{"formula": "monoclinic Sc3HfZr2Ni6", "sg": "C2/m, no. 12", "case": "+2% isotropic strain within the (001) plane", "xc": "PBEsol+DMFT", "largest lasting moment of a d shell in the paramagnet [μB]": 0.071, "largest instantaneous moment of a d shell [μB]": 1.038, "mass enhancement of the quasiparticles": 1.157}